{"compound": "CuMnO2", "space_group": "C2/m", "method": "r2SCAN+U, with HSE06's ε∞", "highest Γ-point phonon frequency including LO–TO splitting [cm-1]": 747}
{"compound": "YMoO3", "space_group": "Pnma", "method": "r2SCAN+U+rVV10, with HSE06's ε∞", "highest Γ-point phonon frequency including LO–TO splitting [cm-1]": 694, "total bandwidth of hyperbolic dispersion [cm-1]": 315}
{"compound": "LaO(O2)", "space_group": "Cmcm", "method": "r2SCAN, with PBEsol's ε∞", "highest Γ-point phonon frequency including LO–TO splitting [cm-1]": 1229}
{"compound": "Ca3Ti5O12", "space_group": "R-3c", "method": "r2SCAN+U, with PBEsol+U's ε∞", "highest Γ-point phonon frequency including LO–TO splitting [cm-1]": 839, "maximum principal refractive index n_max": 2.09}
{"compound": "CuV2O6", "space_group": "P-1", "method": "r2SCAN+U, with HSE06's ε∞", "highest Γ-point phonon frequency including LO–TO splitting [cm-1]": 1017, "birefringence in the static limit": 1.285}
{"compound": "ScV2O6", "space_group": "Cm", "method": "r2SCAN+U, with HSE06's ε∞", "highest Γ-point phonon frequency including LO–TO splitting [cm-1]": 1064, "maximum principal refractive index n_max": 2.08}
{"compound": "TaWO5", "space_group": "C2/c", "method": "r2SCAN+U, with HSE06's ε∞", "highest Γ-point phonon frequency including LO–TO splitting [cm-1]": 994, "maximum principal refractive index n_max": 2.53}
{"compound": "β-VTeO4", "space_group": "P21/c", "method": "r2SCAN, with HSE06's ε∞", "highest Γ-point phonon frequency including LO–TO splitting [cm-1]": 1019}
{"compound": "BaMnTeO6", "space_group": "P312", "method": "r2SCAN, with HSE06's ε∞", "highest Γ-point phonon frequency including LO–TO splitting [cm-1]": 716}
{"compound": "Na2MnGeO4", "space_group": "Pc", "method": "r2SCAN, with HSE06's ε∞", "highest Γ-point phonon frequency including LO–TO splitting [cm-1]": 792}
{"compound": "RbNa2CrO4", "space_group": "I-42m", "method": "r2SCAN+U, with HSE06's ε∞", "highest Γ-point phonon frequency including LO–TO splitting [cm-1]": 890}
{"compound": "NiGeO3", "space_group": "R-3", "method": "r2SCAN, with HSE06's ε∞", "highest Γ-point phonon frequency including LO–TO splitting [cm-1]": 729, "birefringence in the static limit": 0.36}